DFT-r2SCAN gives CuNiSe2 (P-1) a formation enthalpy of -0.2 eV atom⁻¹.
r2SCAN+rVV10 gives Ba4SiTeI2 (P2/m) a formation enthalpy of -1.5 eV atom⁻¹.
DFT-r2SCAN gives ScPt6In (P4/mmm) a formation enthalpy of -0.8 eV atom⁻¹.
DFT-r2SCAN predicts that CsC2N7O6 (P-1) has a formation enthalpy of -0.1 eV atom⁻¹.
DFT-r2SCAN predicts that BaAg2P4 (Fddd) has a formation enthalpy of -0.5 eV atom⁻¹.
r2SCAN+rVV10 predicts that zirconium phosphite (Zr(HPO3)2) (P-3) has a formation enthalpy of -2.3 eV atom⁻¹.
r2SCAN+rVV10 gives RuHBr4 (C2/c) a formation enthalpy of -0.3 eV atom⁻¹.
DFT-r2SCAN predicts that ZnSc6Se3S2 (C2/m) has a formation enthalpy of -1.7 eV atom⁻¹.
DFT-r2SCAN predicts that Ti6In2C (Fm-3m) has a formation enthalpy of -0.4 eV atom⁻¹.
r2SCAN+rVV10 predicts that Cs2Tl2Te2Se (C2/m) has a formation enthalpy of -0.8 eV atom⁻¹.
DFT-r2SCAN predicts that MgZnTi2O6 (R3) has a formation enthalpy of -3.0 eV atom⁻¹.
r2SCAN+rVV10 gives MgICl (C2/m) a formation enthalpy of -1.7 eV atom⁻¹.
r2SCAN+U+rVV10 gives LiFe3Cl9 (Cc) a formation enthalpy of -1.1 eV atom⁻¹.
DFT-r2SCAN predicts that Sr3Pt4Zn7 (C2/m) has a formation enthalpy of -0.6 eV atom⁻¹.
DFT-r2SCAN predicts that V6SiC3 (P2_1/m) has a formation enthalpy of -0.5 eV atom⁻¹.
DFT-r2SCAN predicts that SrPt2CuGa4 (R-3m) has a formation enthalpy of -0.6 eV atom⁻¹.
DFT-r2SCAN gives Rh2ZnIn5 (P42/m) a formation enthalpy of -0.4 eV atom⁻¹.
DFT-r2SCAN predicts that Ag4ZnGa (Pmm2) has a formation enthalpy of 0.0 eV atom⁻¹.
DFT-r2SCAN predicts that Li3TbAs2 (P-3m1) has a formation enthalpy of -1.2 eV atom⁻¹.
r2SCAN+rVV10 gives Cs3Sm3ZrS8 (R-3m) a formation enthalpy of -2.1 eV atom⁻¹.
r2SCAN+rVV10 predicts that C20H19Br (Pc) has a formation enthalpy of 0.0 eV atom⁻¹.
DFT-r2SCAN predicts that Ni8Sb (I4/mmm) has a formation enthalpy of 0.0 eV atom⁻¹.
DFT-r2SCAN gives Hf6CN (P-31c) a formation enthalpy of -0.8 eV atom⁻¹.
DFT-r2SCAN gives Y2RhIrB2N2 (P-4m2) a formation enthalpy of -1.3 eV atom⁻¹.